## α-quartz silica, F(O)-C(Si)
HSE06 hybrid DFT results
remark: some electrons of C_Si(-2) may be the host's own; the host may rearrange around C_Si(-2)
binding energy for n-type limit, E_F = E_c (isolated defects minus complex): 0.60 eV

## pyrite-type platinum diphosphide, V(P), at the defect's most favorable μ limit
r2SCAN with HSE06 band edges results
ΔE_f(q = +2) with the Fermi energy at the VBM: 2.83 eV
ΔE_f(q = +1) with the Fermi energy at the VBM: 2.34 eV
ΔE_f(q = 0) with the Fermi energy at the VBM: 2.90 eV
ΔE_f(q = -1) with the Fermi energy at the VBM: 3.78 eV
ΔE_f(q = -2) with the Fermi energy at the VBM: 4.97 eV
ΔE_f(q = -3) with the Fermi energy at the VBM: 6.41 eV

## Cd2GeSiP4 (I-4), Li on Cd's site, site 2c at 0 0.5 0.25, in the growth that favours it most
r2SCAN with HSE06 band edges results
ΔE_f(q = +1) with the Fermi energy at the VBM: 1.66 eV
ΔE_f(q = 0) with the Fermi energy at the VBM: 1.16 eV
ΔE_f(q = -1) with the Fermi energy at the VBM: 1.19 eV

## stannite Cu₂CdSiTe₄, (1 0 1) surface plane, top layer half a plane of Cd, then Te
r2SCAN+rVV10 results
avg. surface energy γ_s: 0.55 J/m2
height of occupied surface states above the valence-band maximum (VBM): 0.11 eV
average isotropic surface stress (positive = tensile): 0.1 N/m